Calculated properties

[DFT (r2SCAN)] Pb3CdSnTe5 (010) surface (Cm), 4.5 Å film: surface energy per unit area = 0.16 J/m2
[r2SCAN+SOC] Ti9ZnIn2 (P4/mmm): electronic density of states near the Fermi level (within about 0.4 eV) = 1.193 states/eV per atom